Simulation summary

Formula & Space group & Method & Result \\
\hline
thallium silver copper bromide Tl$_2$AgCuBr$_6$ & P2$_1$/c, #14 & r2SCAN+U+rVV10 & mean Tl Bader volume 31.3 Å3; mean Ag Bader volume 16.9 Å3; mean Cu Bader volume 11.7 Å3; mean Br Bader volume 31.4 Å3 \\
MgPd$_8$Cu$_2$ intermetallic & C2/m, #12 & r2SCAN & mean Mg Bader volume 5.3 Å3; mean Pd Bader volume 16.4 Å3; mean Cu Bader volume 11.3 Å3 \\